First-principles data

formula & space group & system & measured & functional & remark & surface formation energy [J m-2] \\
\hline
InGaAs₂ & Cm & (010) surface, 4.2 Å thin film & - & LDA & doubtful: it includes the strain energy of another functional's geometry & 0.6 \\
InGaBi₂ & P-4m2 & (001) surface, 14.3 Å thin film & - & MACE-MPA-0 (machine-learned potential) & - & 0.1 \\
TaW3Ag & Cm & (010) surface, 4.6 Å film & - & PBEsol & - & 2.6 \\
MnP-type nickel monosilicide & - & (001) surface, 5.6 Å thin film & - & vdW-DF-C09 & doubtful: it includes the strain energy of another functional's geometry & 2.4 \\
calcium bromide chloride & P2/m & (110) surface, 3.5 Å thin film & - & PET-OMAD-S+D3(BJ) (machine-learned potential) & - & 0.4 \\
rock-salt SnSe & Fm-3m & (001) surface, 12.0 Å film & - & r2SCAN & doubtful: it includes the strain energy of another functional's geometry & 0.1 \\
caesium cadmium bromide & P6₃/mmc & (10-10) surface, 6.6 Å thin film & - & PBE & - & 0.1 \\
HgTe & F-43m & (110) surface, 6.9 Å film & - & r2SCAN & - & 0.2 \\
tantalum arsenide & I4₁md & (100) surface, 5.2 Å thin film & - & PBE & - & 2.3 \\
In₃Ga₂P₄As & R3m & (11-20) surface, 4.1 Å thin film & - & SevenNet-l3i5 (machine-learned potential) & - & 0.5 \\
ilmenite-type magnesium metagermanate & R-3 & (0001) surface, 4.6 Å thin film & - & MACE-MPA-0 (machine-learned potential) & - & 1.1 \\
Fe₂CoNi & P4/mmm & (110) surface, 8.2 Å thin film & - & AM05 & doubtful: it includes the strain energy of another functional's geometry & 2.6 \\
IrCu & P4/mmm & (110) surface, 11.3 Å thin film & - & PBEsol & - & 2.5 \\
TiMoN & Imma & (100) surface, 4.1 Å thin film & - & PBEsol & - & 2.2 \\
AlGa₂N₃ & Imm2 & (100) surface, 9.5 Å thin film & - & PBE+D3(BJ) & doubtful: it includes the strain energy of another functional's geometry & 2.4 \\
rocksalt indium(III) nitride & - & (001) surface, 14.0 Å thin film & - & PBE & doubtful: it includes the strain energy of another functional's geometry & 0.7 \\
Na2Bi2S3Te & Cm & (010) surface, 6.3 Å film & - & LDA & doubtful: it includes the strain energy of another functional's geometry & 0.7 \\
rocksalt hafnium monocarbide & - & (110) surface, 4.9 Å thin film & HfC (phase not stated): mean surface energy 2.13 J/m² (1723 K, multiphase equilibrium) & LDA & - & 4.2 \\
AuCuSn2 & Imm2 & (010) surface, 15.7 Å film & - & LDA & doubtful: it includes the strain energy of another functional's geometry & 1.3 \\
PdNi2 & P-3m1 & (11-20) surface, 3.9 Å film & - & MEAM (force field) & - & 1.7 \\
InSn & P6₃/mmc & (10-10) surface, 4.0 Å thin film & - & revPBE & doubtful: it includes the strain energy of another functional's geometry & 0.3 \\
WAl4 & I4/m & (110) surface, 13.9 Å film & - & PET-OMat-S (machine-learned potential) & - & 1.6 \\
hafnia & P4₂/nmc & (100) surface, 7.1 Å thin film & - & PBE & doubtful: it includes the strain energy of another functional's geometry & 1.1 \\
In₂Al₂N₃P & Cm & (010) surface, 8.8 Å thin film & - & RPBE+D3 & doubtful: it includes the strain energy of another functional's geometry & 1.2 \\
rutile SnO2 & P42/mnm & (001) surface, 9.6 Å film & - & PW91 & doubtful: it includes the strain energy of another functional's geometry & 1.8 \\
TiNiSi & P4/nmm & (001) surface, 18.6 Å thin film & - & MACE-MPA-0 (machine-learned potential) & - & 2.0 \\
RhCu₂ & I4/mmm & (001) surface, 5.5 Å thin film & - & PW91 & doubtful: it includes the strain energy of another functional's geometry & 1.6 \\
ScTlS₂ & P6₃/mmc & (11-20) surface, 7.5 Å thin film & - & r2SCAN & - & 0.6 \\
Cd2Zn3S5 & R3m & (11-20) surface, 3.9 Å film & - & PBEsol+D3(BJ) & - & 0.6 \\
WC-type MoN & P-6m2 & (11-20) surface, 4.3 Å film & - & PBE & - & 2.0 \\
NbTiGe₂ & Cmmm & (010) surface, 4.8 Å thin film & - & PBE & - & 0.9 \\
LiAg₃Cl₄ & C2/m & (100) surface, 6.4 Å thin film & - & LDA (VWN) & doubtful: it includes the strain energy of another functional's geometry & 0.3 \\